Simulation summary

BiSbSeTe2 (space group P21/m), biaxially strained by +2.4% in the (010) plane, cell otherwise fixed / PBE+D3(BJ) / average nearest-neighbor distance 2.902 Å / shortest center-to-vertex distance in the Sb coordination polyhedron 2.711 Å / distance from antimony to the furthest atom in its first coordination sphere 3.321 Å
CdI2, two-dimensional (2D) nanosheet, +2% equibiaxial in-plane strain / PBEsol / average nearest-neighbor distance 2.991 Å / thickness between the outermost atoms 3.333 Å / shortest center-to-vertex distance in the Cd coordination polyhedron 2.991 Å / distance from cadmium to the furthest atom in its first coordination sphere 2.991 Å
ordered Mg0.5Cd0.5Te (space group P3m1), +3% [1-100]/[0001] shear strain / PBE / average nearest-neighbor distance 2.831 Å / shortest center-to-vertex distance in the Mg coordination polyhedron 2.820 Å / distance from magnesium to the furthest atom in its first coordination sphere 2.831 Å
NaIO2H2 (space group Cmcm), in the NaIO2F2 lattice / PBEsol / average nearest-neighbor distance 1.938 Å / average first-shell bond length around the H site 1.858 Å
SrSnSe3 (space group P63/mmc), in the SrSnS3 lattice / PBEsol / average nearest-neighbor distance 2.794 Å / Se-site bond length averaged over the 2 nearest neighbours 2.653 Å
Ru2Ir5Co5 (space group P3m1), biaxially strained by +3% in the (10-10) plane, cell otherwise fixed / PBEsol / average nearest-neighbor distance 2.584 Å / shortest center-to-vertex distance in the Co coordination polyhedron 2.504 Å / distance from cobalt to the furthest atom in its first coordination sphere 2.737 Å
Mg5Se2Te3 (space group C2/m), +3.38% shear strain between [100] and [010] / PBE / average nearest-neighbor distance 2.798 Å / shortest center-to-vertex distance in the Mg coordination polyhedron 2.719 Å / distance from magnesium to the furthest atom in its first coordination sphere 3.059 Å
Pt4Ni4Pd3Si5 (space group Pm), +2.25% shear strain between [010] and [001] / PBEsol / average nearest-neighbor distance 2.335 Å / shortest center-to-vertex distance in the Pd coordination polyhedron 2.371 Å / distance from palladium to the furthest atom in its first coordination sphere 2.981 Å